First-principles data

compound & system & functional & work function φ [eV] \\
\hline
VCrCl6 & sheet, +3% in-plane biaxial strain & GGA-PBE & 5.90 \\